Computed values

Q: What does transition-state theory on HSE06-D3(BJ)//r2SCAN+rVV10 give for (2,4-dimethylpentadienyl)(ethylcyclopentadienyl)ruthenium adsorbed on a full inhibitor layer of butylphosphonic acid (bound by BuPO3H2 + OH* → PC4H10O3* + H2O; 3.4 per nm²) on a-SiO2 (4.1 OH/nm²) (1.45 nm² supercell) (remark: not checked against measurements; one patch of a glass that a learned potential made; the slab has a lower form; with estimated vibrations)?
A: The k_B T² d ln k_des/dT for molecular desorption at 250 °C is 0.63 eV, the log10[k_des,mol (s⁻¹)] at 150 °C is 11.3 and the log10[k_des,mol (s⁻¹)] at 250 °C is 12.8.

Task: estimate the transition-state theory on optB88-vdW//r2SCAN+rVV10 result for tetrakis(dimethylamido)hafnium adsorbed on a full inhibitor layer of trimethoxy(propyl)silane (bound by Si(nPr)(OMe)3 → SiC5H13O2* + CH2O* + ½ H2; 2.0 per nm²), less one molecule per cell, on bare W(110) (1.48 nm² cell) (remark: not checked against measurements; the reference layer relaxed to a lower form; with estimated vibrations).
Answer: k_B T² d ln k_des/dT for molecular desorption at 250 °C 1.97 eV, log10[k_des,mol (s⁻¹)] at 150 °C 0.2, log10[k_des,mol (s⁻¹)] at 250 °C 4.7 and log10[k_des,mol (s⁻¹)] at 350 °C 7.7

Task: estimate the transition-state theory on optB88-vdW//r2SCAN+rVV10 result for butylsilane adsorbed on amorphous Si3N4 with surface densities of 4.3 NH2 and 4.3 NH per nm² (1.16 nm² supercell) (remark: not checked against measurements; one patch of a glass that a learned potential made; the slab has a lower form).
Answer: k_B T² d ln k_des/dT for molecular desorption at 250 °C 0.70 eV, log10[k_des,mol (s⁻¹)] at 150 °C 9.0, log10[k_des,mol (s⁻¹)] at 250 °C 10.6, log10[k_des,mol (s⁻¹)] at 350 °C 11.7 and log10[k_des,mol (s⁻¹)] at 450 °C 12.5

Task: estimate the transition-state theory on r2SCAN+rVV10 result for isopropoxodimethylaluminium adsorbed on clean TiN(100) (1.16 nm² supercell) (remark: not checked against measurements).
Answer: k_B T² d ln k_des/dT for molecular desorption at 250 °C 2.81 eV, lg(A/s⁻¹) for desorption of the undissociated molecule, T = 250 °C 20.4, log10[k_des,mol (s⁻¹)] at 150 °C -13.1, log10[k_des,mol (s⁻¹)] at 250 °C -6.7, log10[k_des,mol (s⁻¹)] at 350 °C -2.3 and log10[k_des,mol (s⁻¹)] at 450 °C 0.8

Task: estimate the transition-state theory on rev-vdW-DF2//r2SCAN+rVV10 result for tetrakis(dimethylamido)hafnium adsorbed on bare Ru(0001) slab (1.01 nm² supercell) (remark: this method missed its lab check on desorption; crowded by its periodic images).
Answer: k_B T² d ln k_des/dT for molecular desorption at 250 °C 3.23 eV, log10[k_des,mol (s⁻¹)] at 150 °C -14.8, log10[k_des,mol (s⁻¹)] at 250 °C -7.4, log10[k_des,mol (s⁻¹)] at 350 °C -2.5 and log10[k_des,mol (s⁻¹)] at 450 °C 1.1

Task: estimate the transition-state theory on optB88-vdW//r2SCAN+rVV10 result for MoO2Br2 adsorbed on a full inhibitor layer of acetic acid (bound by AcOH + OH* → C2H3O2* + H2O; 5.4 per nm²) on amorphous Al2O3 with 7.2 OH per nm² (1.11 nm² cell) (remark: not checked against measurements; one patch of a glass that a learned potential made; the reference layer relaxed to a lower form; the slab has a lower form; with estimated vibrations).
Answer: k_B T² d ln k_des/dT for molecular desorption at 400 °C 0.90 eV, log10[k_des,mol (s⁻¹)] at 250 °C 8.9, log10[k_des,mol (s⁻¹)] at 400 °C 10.9 and log10[k_des,mol (s⁻¹)] at 550 °C 12.1

Q: What does transition-state theory on r2SCAN+rVV10 give for HfCl4 adsorbed on a full inhibitor layer of aniline (bound by aniline + OH* → C6H6N* + H2O; 4.2 per nm²), less one molecule per cell, on model native oxide of Cu: Cu2O(100), bridging OH coverage 5.6 per nm² (1.43 nm² supercell) (remark: not checked against measurements; with estimated vibrations)?
A: The k_B T² d ln k_des/dT for molecular desorption at 250 °C is 1.39 eV, the lg(A/s⁻¹) for desorption of the undissociated molecule, T = 250 °C is 17.2, the log10[k_des,mol (s⁻¹)] at 150 °C is 0.7, the log10[k_des,mol (s⁻¹)] at 250 °C is 3.9 and the log10[k_des,mol (s⁻¹)] at 350 °C is 6.0.

Q: What does transition-state theory on optB88-vdW//r2SCAN+rVV10 give for (cyclopentadienyl)tris(dimethylamido)hafnium adsorbed on a full inhibitor layer of methanesulfonic acid (bound by MeSO3H + OH* → CH3SO3* + H2O; 4.2 per nm²) on a-HfO2 (6.7 OH/nm²) (1.19 nm² supercell) (remark: not checked against measurements; one patch of a glass that a learned potential made; with estimated vibrations)?
A: The k_B T² d ln k_des/dT for molecular desorption at 250 °C is 0.88 eV, the log10[k_des,mol (s⁻¹)] at 150 °C is 8.6, the log10[k_des,mol (s⁻¹)] at 250 °C is 10.6 and the log10[k_des,mol (s⁻¹)] at 350 °C is 12.0.

Task: estimate the transition-state theory on r2SCAN+rVV10 result for (dimethylamino)trimethylsilane adsorbed on Cu(100), with half a layer of Cl in fourfold hollows (c(2×2)) (1.01 nm² supercell) (remark: not checked against measurements).
Answer: k_B T² d ln k_des/dT for molecular desorption at 250 °C 0.48 eV, lg(A/s⁻¹) for desorption of the undissociated molecule, T = 250 °C 16.9, log10[k_des,mol (s⁻¹)] at 150 °C 11.1, log10[k_des,mol (s⁻¹)] at 250 °C 12.3 and log10[k_des,mol (s⁻¹)] at 350 °C 13.0

Q: What does transition-state theory on HSE06-D3(BJ)//r2SCAN+rVV10 give for tetrakis(dimethylamido)molybdenum adsorbed on hydroxylated monoclinic ZrO2(-111), with 4.5 bridging OH per nm² (1.33 nm² cell) (remark: not checked against measurements; includes a rearrangement of the surface)?
A: The k_B T² d ln k_des/dT for molecular desorption at 250 °C is 1.65 eV, the log10[k_des,mol (s⁻¹)] at 150 °C is 2.7, the log10[k_des,mol (s⁻¹)] at 250 °C is 6.5, the log10[k_des,mol (s⁻¹)] at 350 °C is 9.1 and the log10[k_des,mol (s⁻¹)] at 450 °C is 10.9.

Q: What does transition-state theory on rev-vdW-DF2//r2SCAN+rVV10 give for HfCl4 adsorbed on a full inhibitor layer of acetic acid (bound by AcOH + OH* → C2H3O2* + H2O; 3.4 per nm²) on amorphous WO3 surface bearing 4.1 OH groups per square nanometer, a model of the native oxide on W metal (1.46 nm² supercell) (remark: not checked against measurements; one patch of a glass that a learned potential made; with estimated vibrations)?
A: The k_B T² d ln k_des/dT for molecular desorption at 250 °C is 1.09 eV, the log10[k_des,mol (s⁻¹)] at 150 °C is 5.3, the log10[k_des,mol (s⁻¹)] at 250 °C is 7.8 and the log10[k_des,mol (s⁻¹)] at 350 °C is 9.5.

Q: What does transition-state theory on HSE06-D3(BJ)//r2SCAN+rVV10 give for tetrakis(dimethylamido)hafnium adsorbed on a full inhibitor layer of butanethiol (bound by BuSH + OH* → C4H9S* + H2O; 2.7 per nm²), less one molecule per cell, on amorphous TiO2 with 4.1 OH per nm² (1.46 nm² cell) (remark: not checked against measurements; one patch of a glass that a learned potential made; with estimated vibrations)?
A: The k_B T² d ln k_des/dT for molecular desorption at 250 °C is 1.92 eV, the log10[k_des,mol (s⁻¹)] at 150 °C is 0.1, the log10[k_des,mol (s⁻¹)] at 250 °C is 4.5 and the log10[k_des,mol (s⁻¹)] at 350 °C is 7.4.

Task: estimate the transition-state theory on r2SCAN+rVV10 result for H2 adsorbed on bare Mo(110) slab (1.12 nm² supercell).
Answer: k_B T² d ln k_des/dT for molecular desorption at 250 °C 0.45 eV, lg(A/s⁻¹) for desorption of the undissociated molecule, T = 250 °C 14.5, log10[k_des,mol (s⁻¹)] at 150 °C 9.2, log10[k_des,mol (s⁻¹)] at 250 °C 10.2, log10[k_des,mol (s⁻¹)] at 350 °C 10.9 and log10[k_des,mol (s⁻¹)] at 450 °C 11.4